Crystal	Space group	System	Functional	N(E) within ~0.2 eV of EF [states/eV per atom]
LuFeGe₂	#63	-4.5% isotropic strain within the (001) plane	vdW-DF2	0.828
CaSc₂Pt₃	#123	-	r2SCAN	0.524